Simulation summary

VNO [No. 14] was studied in r2SCAN meta-GGA, where its min. optical phonon freq. at Γ (imag. as negative) equals 188.0 1/cm, its Tr(κ$_L$)/3 at 300 K equals 21.08 W/m-K and its isotropic average of the lattice thermal conductivity tensor at 300 K in the absence of isotopic disorder equals 21.09 W/m-K.
VMn$_2$O$_4$ [No. 12] was studied in DFT (PBEsol) (remark: not the ground state), where its min. optical phonon freq. at Γ (imag. as negative) equals 86.57 1/cm.
B4 magnesium selenide (-4.5% (10-10) biaxial strain) was studied in BLYP, where its min. optical phonon freq. at Γ (imag. as negative) equals 52.63 1/cm.
Within HSE06 hybrid DFT, NbB$_4$ [No. 194] is found to have a min. optical phonon freq. at Γ (imag. as negative) of 139.5 1/cm.
Within rVV10, AcNaSbH [No. 187] (uniaxial strain ∥ [0001]: +2%, transverse dimensions constant) is found to have a min. optical phonon freq. at Γ (imag. as negative) of 57.21 1/cm.
AuFrSe [No. 63] was studied in r2SCAN+D3(BJ)-ATM, where its min. optical phonon freq. at Γ (imag. as negative) equals 19.45 1/cm, its mean high-frequency relative permittivity equals 4.527 and its directionally averaged long-wavelength refractive index equals 2.128.
PbKCsF$_6$ [No. 149] was studied in SevenNet-l3i5 (machine-learned potential), where its min. optical phonon freq. at Γ (imag. as negative) equals 32.69 1/cm.
Within HSE06 hybrid DFT, Cd4SSeTe2 [Cm] is found to have a min. optical phonon freq. at Γ (imag. as negative) of 33.65 1/cm.